DFT results

the (201) TiNb$_{4}$C$_{4}$ surface in C2/m, monoclinic was studied in r²SCAN, where its work function φ equals 3.56 eV. the (112) ZrNb$_{2}$Tc surface in Immm, orthorhombic was studied in r²SCAN, where its work function φ equals 4.33 eV.